Ho1 Sc3 Se1 (#63) | r²SCAN (remark: 4f moments left out) | largest atomic moment: 0.20 μB | magnetisation: 0.00 T | size of the spin polarisation at Fermi level: 19 % | lead of parallel spins over the best other order: 9 meV per magnetic atom
Co2 Mn1 V1 (#225) | r²SCAN | bulk modulus: 189 GPa
Ga2AlN3 (Cmc21) | r²SCAN+rVV10 | volume: 11 Å³ per atom
IrSn3 (Cmce), (111) surface | r²SCAN | surface energy: 0.8 J/m²